Calculations on tetragonal FeRhPt2 in P4/mmm with DFT (r2SCAN) yield an occupation n_3d per Fe atom of 6.4, a band center ε_3d − EF of occupied Fe states of -3.99 eV, an occupation n_4d per Rh atom of 8.3, a band center ε_4d − EF of occupied Rh states of -2.69 eV, an occupation n_5d per Pt atom of 8.9 and a band center ε_5d − EF of occupied Pt states of -3.82 eV.